Calculated properties

## Ba2OICl [Ima2]
r2SCAN+rVV10 results
volumetric mass density: 4.66 g/cm³
energy relative to competing phases: 31 meV/atom
cohesive energy of the solid: 4.73 eV atom⁻¹